Simulation summary

formula & symmetry & system & theory & specific surface energy [J/m²] \\
\hline
Sc5Zr2Ta3Os10 & I4/mmm & (102) surface & r2SCAN & 3.01 \\